Calculated properties

polar orthorhombic (Pca21) Hf0.5Zr0.5O2 with Ce on 18.8% of the cation sites, stress-free, one quasi-random Hf13Zr13Ce6O64 cell, single domain, axis 1 the long one and 3 along the polarization as counted from fluorite by r²SCAN+rVV10 → clamped-ion piezoelectric stress constant e33 0.61 C/m², ionic contribution to the piezoelectric coefficient e33 -2.15 C/m², clamped-ion elastic constant C33 419 GPa
polar orthorhombic (Pca21) HfO2 with Ti on 6.25% of the cation sites, (001) thin film under +1% epitaxial strain, equal biaxial, one Hf30Ti2O64 SQS supercell, single-domain, Cartesian 1 along the longest lattice vector of the polar cell, 3 along +P with fluorite as the zero of polarization by r²SCAN+rVV10 → clamped-ion piezoelectric stress constant e33 0.61 C/m², ionic contribution to the piezoelectric coefficient e33 -2.69 C/m², clamped-ion elastic constant C33 448 GPa
wurtzite Al0.67Sc0.33N doped with Ge (18.8% of cation sites), charge-compensated by cation vacancies (6.25% of cation sites), zero stress, one Al20Sc16Ge9N48 special quasirandom structure (SQS), single-domain by r²SCAN+rVV10 → clamped-ion piezoelectric stress constant e33 -0.46 C/m², ionic contribution to the piezoelectric coefficient e33 2.96 C/m², clamped-ion elastic constant C33 371 GPa
wurtzite GaN:O with 12.5% anion-site substitution and 4.17% of cation sites vacant for charge compensation, single-domain configuration, supercell of Ga46N42O6, σij = 0 for all components by r²SCAN+rVV10 → clamped-ion piezoelectric stress constant e33 -0.81 C/m², ionic contribution to the piezoelectric coefficient e33 1.62 C/m², clamped-ion elastic constant C33 447 GPa
Mg-doped wurtzite BeO with Mg on 41.7% of cation sites, zero stress, one Be28Mg20O48 special quasirandom structure (SQS), single-domain by r²SCAN+rVV10 → clamped-ion piezoelectric stress constant e33 -0.29 C/m², ionic contribution to the piezoelectric coefficient e33 2.30 C/m², clamped-ion elastic constant C33 369 GPa
wurtzite Al0.75Sc0.25N doped with Ti (12.5% of cation sites), charge-compensated by cation vacancies (4.17% of cation sites), zero stress, one Al28Sc12Ti6N48 special quasirandom structure (SQS), single-domain by r²SCAN+rVV10 (remark: functionals disagree widely) → clamped-ion piezoelectric stress constant e33 -0.35 C/m², ionic contribution to the piezoelectric coefficient e33 4.12 C/m²
vacancy-compensated Gd-doped Pca2₁ HfO2, Gd on 6.25% of cation sites and vacancies on 1.56% of O sites, (111) thin film under -2% epitaxial strain, equal biaxial, one Hf30Gd2O63 SQS supercell, single-domain, Cartesian 1 along the longest lattice vector of the polar cell, 3 along +P with fluorite as the zero of polarization by r²SCAN+rVV10 → clamped-ion piezoelectric stress constant e33 0.59 C/m², ionic contribution to the piezoelectric coefficient e33 -2.31 C/m², clamped-ion elastic constant C33 466 GPa
polar orthorhombic (Pca21) HfO2 with B on 6.25% of the cation sites and compensating vacancies on 1.56% of the O sites, stress-free, one quasi-random Hf30B2O63 cell, single domain, axis 1 the long one and 3 along the polarization as counted from fluorite by r²SCAN+rVV10 → clamped-ion piezoelectric stress constant e33 0.55 C/m², ionic contribution to the piezoelectric coefficient e33 -1.84 C/m², clamped-ion elastic constant C33 465 GPa
polar orthorhombic (Pca21) ZrO2 with 12.5% Ce on the cation sites, the dopants clustered on neighbouring sites, 0 GPa, relaxed Zr28Ce4O64 supercell, single domain, 1-axis on the long axis, 3-axis on the polarization vector as defined from cubic fluorite by r²SCAN+rVV10 → clamped-ion piezoelectric stress constant e33 0.65 C/m², ionic contribution to the piezoelectric coefficient e33 -2.48 C/m², clamped-ion elastic constant C33 414 GPa
vacancy-compensated Gd-doped Pca2₁ Hf0.5Zr0.5O2, Gd on 6.25% of cation sites and vacancies on 1.56% of O sites, (001) thin film under -1% epitaxial strain, equal biaxial, one Hf15Zr15Gd2O63 SQS supercell, single-domain, Cartesian 1 along the longest lattice vector of the polar cell, 3 along +P with fluorite as the zero of polarization by r²SCAN+rVV10 → clamped-ion piezoelectric stress constant e33 0.62 C/m², ionic contribution to the piezoelectric coefficient e33 -1.89 C/m², clamped-ion elastic constant C33 437 GPa
Lu-doped wurtzite AlN with Lu on 8.33% of cation sites, (0001)-oriented film at 0% biaxial strain, single Al44Lu4N48 special quasirandom structure, monodomain by r²SCAN+rVV10 → clamped-ion piezoelectric stress constant e33 -0.45 C/m², ionic contribution to the piezoelectric coefficient e33 2.16 C/m², clamped-ion elastic constant C33 442 GPa
wurtzite-type GaN doped with beryllium on 2.08% of the cation sites and oxygen on 2.08% of the anion sites, zero stress, one Ga47BeN47O special quasirandom structure (SQS), single-domain by r²SCAN+rVV10 → clamped-ion piezoelectric stress constant e33 -0.86 C/m², ionic contribution to the piezoelectric coefficient e33 1.68 C/m², clamped-ion elastic constant C33 466 GPa
zinc- and silicon-codoped wurtzite AlN, with 8.33% and 8.33% of cation sites occupied, respectively, (0001)-oriented film at +2% biaxial strain, single Al40Zn4Si4N48 special quasirandom structure, monodomain by r²SCAN+rVV10 → clamped-ion piezoelectric stress constant e33 -0.38 C/m², ionic contribution to the piezoelectric coefficient e33 2.18 C/m², clamped-ion elastic constant C33 444 GPa
vacancy-compensated Al-doped Pca2₁ ZrO2, Al on 6.25% of cation sites and vacancies on 1.56% of O sites, (001) thin film under +2% epitaxial strain, equal biaxial, one Zr30Al2O63 SQS supercell, single-domain, Cartesian 1 along the longest lattice vector of the polar cell, 3 along +P with fluorite as the zero of polarization by r²SCAN+rVV10 (remark: the polar phase is strongly distorted) → clamped-ion piezoelectric stress constant e33 0.50 C/m², ionic contribution to the piezoelectric coefficient e33 -2.13 C/m², clamped-ion elastic constant C33 410 GPa
polar o-ZrO2 co-doped on the cation sublattice with Ba (3.12%) and Nb (6.25%), unstressed, one Zr29Nb2BaO64 special quasi-random structure, single-domain, long axis labelled 1, positive 3 along the polarization relative to the fluorite parent phase by r²SCAN+rVV10 → clamped-ion piezoelectric stress constant e33 0.66 C/m², ionic contribution to the piezoelectric coefficient e33 -2.48 C/m², clamped-ion elastic constant C33 413 GPa
Lu-doped wurtzite GaN with Lu on 8.33% of cation sites, (0001)-oriented film at +3% biaxial strain, single Ga44Lu4N48 special quasirandom structure, monodomain by r²SCAN+rVV10 → clamped-ion piezoelectric stress constant e33 -0.73 C/m², ionic contribution to the piezoelectric coefficient e33 2.28 C/m², clamped-ion elastic constant C33 392 GPa
polar orthorhombic (Pca21) HfO2 with uncompensated vacancies on 3.12% of the O sites, (001) film at -2% biaxial strain, Hf32O62 cell, single domain, axis 1 the long one and 3 along the polarization as counted from fluorite by r²SCAN+rVV10 → clamped-ion piezoelectric stress constant e33 0.67 C/m², ionic contribution to the piezoelectric coefficient e33 -1.79 C/m², clamped-ion elastic constant C33 457 GPa
vacancy-compensated Ba-doped Pca2₁ ZrO2, Ba on 3.12% of cation sites and vacancies on 1.56% of O sites, (001) thin film under 0% epitaxial strain, equal biaxial, one Zr31BaO63 SQS supercell, single-domain, Cartesian 1 along the longest lattice vector of the polar cell, 3 along +P with fluorite as the zero of polarization by r²SCAN+rVV10 → clamped-ion piezoelectric stress constant e33 0.61 C/m², ionic contribution to the piezoelectric coefficient e33 -2.22 C/m², clamped-ion elastic constant C33 407 GPa
calcium- and silicon-codoped wurtzite Al0.75Sc0.25N, with 2.08% and 2.08% of cation sites occupied, respectively, zero stress, one Al34Sc12SiCaN48 special quasirandom structure (SQS), single-domain by r²SCAN+rVV10 → clamped-ion piezoelectric stress constant e33 -0.51 C/m², ionic contribution to the piezoelectric coefficient e33 2.66 C/m², clamped-ion elastic constant C33 387 GPa
calcium- and silicon-codoped wurtzite AlN, with 12.5% and 12.5% of cation sites occupied, respectively, zero stress, one Al36Ca6Si6N48 special quasirandom structure (SQS), single-domain by r²SCAN+rVV10 → clamped-ion piezoelectric stress constant e33 -0.44 C/m², ionic contribution to the piezoelectric coefficient e33 1.85 C/m², clamped-ion elastic constant C33 442 GPa
polar orthorhombic (Pca21) HfO2 with Gd on 3.12% of the cation sites, Sc on 3.12% of the cation sites and compensating vacancies on 1.56% of the O sites, stress-free, one quasi-random Hf30GdScO63 cell, single domain, axis 1 the long one and 3 along the polarization as counted from fluorite by r²SCAN+rVV10 → clamped-ion piezoelectric stress constant e33 0.59 C/m², ionic contribution to the piezoelectric coefficient e33 -1.88 C/m², clamped-ion elastic constant C33 446 GPa
magnesium- and germanium-codoped wurtzite AlN, with 12.5% and 12.5% of cation sites occupied, respectively, zero stress, one Al36Mg6Ge6N48 special quasirandom structure (SQS), single-domain by r²SCAN+rVV10 → clamped-ion piezoelectric stress constant e33 -0.44 C/m², ionic contribution to the piezoelectric coefficient e33 1.85 C/m², clamped-ion elastic constant C33 455 GPa
B-doped wurtzite Al0.67Sc0.33N with B on 16.7% of cation sites, (0001)-oriented film at -2% biaxial strain, single Al24Sc16B8N48 special quasirandom structure, monodomain by r²SCAN+rVV10 → clamped-ion piezoelectric stress constant e33 -0.55 C/m², ionic contribution to the piezoelectric coefficient e33 2.32 C/m², clamped-ion elastic constant C33 410 GPa
polar orthorhombic (Pca21) ZrO2 with Ga on 12.5% of the cation sites and Ta on 12.5% of the cation sites, stress-free, one quasi-random Zr24Ga4Ta4O64 cell, single domain, axis 1 the long one and 3 along the polarization as counted from fluorite by r²SCAN+rVV10 (remark: linear only in small strains; functionals disagree widely) → clamped-ion piezoelectric stress constant e33 0.58 C/m², ionic contribution to the piezoelectric coefficient e33 -4.50 C/m²